| Crystal | Symmetry | System | Method | Remark | Result | observed |
|---|---|---|---|---|---|---|
| NbIr | Pmma | iron-for-niobium substitution (FeNb) (site 2 of 2), 1-in-12 replacement | HSE06 | doubtful | total magnetic moment per cell 2.475 μ_B | - |
| Ca6Sn2O | P-3m1 | - | r2SCAN+D3(BJ)-ATM | - | mean atomic volume 25.9 Å3/atom | - |
| LaTaGe | P4/nmm | - | BEEF-vdW | - | density of electronic states g(E) within roughly 0.4 eV on either side of the Fermi level 0.762 states/eV per atom | - |
| α-TiAu | - | rhenium-for-titanium substitution (ReTi), 1-in-16 replacement | HSE06 | - | substitution energy 1.42 eV | - |
| Ga2Al2AsSb3 | Pm | germanium-for-gallium substitution (GeGa) (site 4 of 4), 1-in-8 replacement | HSE06 | doubtful: it includes the strain energy of another functional's geometry | substitution energy 1.46 eV | - |
| BiNbO4 | C2/c | (010) surface, 16.8 Å film | LDA | doubtful: it includes the strain energy of another functional's geometry | surface energy per unit area 1.17 J/m^2 | - |
| Sc5SbSe5 | - | (100) slab, film thickness ~12 Å, plane indexed on the ordered lattice | PBEsol | - | unit-cell parameter a 5.475 Å; cell length b 7.688 Å; ⟨dNN⟩ 2.631 Å; thickness d from the bottommost to the topmost atom 9.925 Å | - |
| SrCuO6I | P312 | - | HSE06 | - | unit-cell parameter a 5.104 Å; unit-cell edge length c 5.410 Å | - |
| InAl4BP6 | Cm | - | r2SCAN | - | me* 0.28 m0 | - |
| Zr3Ta2AlC2 | P3m1 | neutral tantalum vacancy (VTa) (site 1 of 2), cell size N_atoms = 32 | r2SCAN | - | density of electronic states g(E) within roughly 0.4 eV on either side of the Fermi level 0.541 states/eV per atom | - |
| Y2SiMoO8 | C2 | neutral yttrium vacancy (VY) (site 2 of 2), cell size N_atoms = 24 | HSE06 | doubtful | calculated max. energy gap near EF 1.875 eV | - |
| TaNb3P8 | P1 | - | SCAN+rVV10 | doubtful: it includes the strain energy of another functional's geometry | formation energy -0.75 eV atom⁻¹ | - |
| Mg2MnGaN4 | Pmn21 | - | r2SCAN | - | maximum site-projected spin moment 1.708 μ_B | - |
| FeB-type ZrGe | - | (001) face, thickness t = 5.4 Å | HSE06 | - | density of electronic states g(E) within roughly 0.2 eV on either side of the Fermi level 0.435 states/eV per atom | - |
| Hf4ZrSnN8 | Amm2 | - | mTASK | - | harmonic mean of the directional hole effective masses 0.582 m0 | - |
| Mo2SSeTe2 | - | bismuth-for-selenium substitution (BiSe) in a sheet, 1-in-6 replacement | PBEsol | - | substitution energy 2.16 eV | - |
| Ta2Nb2RuCo7 | C2/m | - | r2SCAN | - | density of electronic states g(E) within roughly 0.4 eV on either side of the Fermi level 1.367 states/eV per atom | - |
| Tl2PtCl5Br | I4mm | (100) face, thickness t = 6.9 Å | HSE06 | - | ⟨dNN⟩ 2.553 Å; slab thickness d between the centres of the outermost atoms 6.601 Å; closest atom–atom distance 2.310 Å | - |
| TaMoCN | P-3m1 | phosphorus-for-carbon substitution (PC), 1-in-8 replacement | HSE06 | doubtful: it includes the strain energy of another functional's geometry | substitution energy 0.13 eV | - |
| CSi7 | P-4m2 | neutral carbon vacancy (VC), in the carbon-rich limit, using a cell of 32 atoms | PBEsol | - | ΔEf 0.45 eV | - |
| YNiAl4Ge2 | R-3m | (11-20) face, thickness t = 8.1 Å | PBEsol | - | vacuum work function 4.26 eV | - |
| chalcopyrite CuAlS2 | - | vanadium-for-copper substitution, 1-in-10 replacement | PBEsol | - | total magnetic moment per cell 4 μ_B; maximum site-projected spin moment 2.560 μ_B | - |
| CoPdZn2 | P4/mmm | - | PET-OMat-S (machine-learned potential) | - | lowest optical phonon frequency at Γ (imaginary shown as negative) 137.4 cm-1 | - |
| Pt2NiCu5 | P-4m2 | manganese-for-copper substitution (MnCu) (site 3 of 6), x_Mn = 10% | r2SCAN | - | unit-cell parameter a 3.698 Å; unit-cell edge length c 14.72 Å; average bond length at the dopant site (12 nearest neighbors) 2.642 Å; ΔV_atom/V_atom 1.741 % | - |
| CoPdNi2 | I-4m2 | - | rMS-RPBEl | doubtful: it includes the strain energy of another functional's geometry | formation energy 0.02 eV atom⁻¹ | - |
| NiGe | P4/nmm | platinum-for-nickel substitution (PtNi), 1-in-16 replacement | r2SCAN+rVV10 | - | density of electronic states g(E) within roughly 0.4 eV on either side of the Fermi level 0.317 states/eV per atom | - |
| Fe2Ge | I4/mmm | (100) surface, 7.6 Å film | r2SCAN | - | vacuum work function 4.06 eV | - |
| HfO2 | Pca21 | - | revTPSS | - | calculated max. energy gap near EF 4.432 eV; calculated HOMO-LUMO gap 4.432 eV | HfO2 (phase not stated): band gap = 5.5 eV (approximate) |
| Rb2AgBiCl6 | I4/m | (100) face, thickness t = 14.6 Å | SG4 | doubtful: it includes the strain energy of another functional's geometry | surface energy per unit area 0.15 J/m^2 | - |
| V2W5C2N5 | P3m1 | Mo substituting for W (site 4 of 5), 6.67% Mo | r2SCAN | - | unit-cell parameter a 2.849 Å; unit-cell edge length c 19.54 Å; average bond length at the dopant site (6 nearest neighbors) 2.170 Å; ΔV_atom/V_atom -0.073 % | - |
| Pb3O4 | Pbam | Sc substituting for Pb (site 2 of 2), 1 in 12 | PBEsol | - | calculated max. energy gap near EF 0.672 eV; calculated HOMO-LUMO gap 0.000 eV | undoped Pb3O4 (red lead, P42/mbc): band gap = 2.14 eV |
| W2PtAl3 | R-3m | - | r2SCAN | - | density of electronic states g(E) within roughly 0.4 eV on either side of the Fermi level 0.380 states/eV per atom; VRH shear modulus G 131.1 GPa; polycrystalline Young's modulus (Hill) 325.7 GPa; elastic constant C11 364.4 GPa; elastic constant C12 113.3 GPa; elastic constant C13 116.8 GPa | - |